First-principles data

Q: What does PBEsol ΔSCF on r2SCAN+rVV10 geometries give for a Sn atom (in C6H18N3Sn; bonded to 3 N, and to Ru of the surface) of reacted Sn(NMe2)4 (split into C6H18N3Sn (on Ru) and C2H6N (on Ru)) on uncovered (0001) face of ruthenium (coverage 0.99 per nm²) (remark: its lab check passed, but had no case like this; its calibration, in a metal, may not carry over; other products may be lower)?
A: The core-level Sn 3d5/2 binding energy (from the Fermi level, calibrated to one measured line) is 485.49 eV.

Task: estimate the HSE06 ΔSCF on r2SCAN+rVV10 geometries result for a Sn atom (in C4H14N3Sn; bonded to 3 N, and to O of the surface) of the adsorbed product of the step O-Sn(NMe2)3* + NH3 → O-Sn(NH2)(NMe2)2* + HNMe2 (earlier: Sn(NMe2)4 binds at O-H and loses NMe2 as HNMe2) on OH-terminated α-cristobalite SiO2(101) bearing 4.9 single Si–OH groups per square nanometer (coverage 0.61 per nm²) (remark: its lab check passed, but had no case like this; its calibration, in a metal, may not carry over; the product may have lower forms).
Answer: core-level Sn 3d5/2 binding energy (from the vacuum level of the adsorbate-free surface, calibrated to one measured line) 492.84 eV